Computed values

* aqueous [Mn(NH3)3(H2O)3]²⁺, octahedral, sextet: B3LYP-D4/C-PCM with 12 explicit outer waters mean Mn–N(ammine) distance 2.261 Å, mean Mn–O(water) bond distance 2.271 Å, number of solute–outer water hydrogen bonds with the solute as donor 8, no. of H-bonds accepted from outer H₂O 2
* [Mn(NH3)3(H2O)3]3+ cation in aqueous media, octahedral, S = 2: B3LYP-D4/C-PCM with 12 explicit outer waters mean Mn–N(ammine) distance 2.034 Å, mean Mn–O(water) bond distance 2.163 Å, number of solute–outer water hydrogen bonds with the solute as donor 12, no. of H-bonds accepted from outer H₂O 2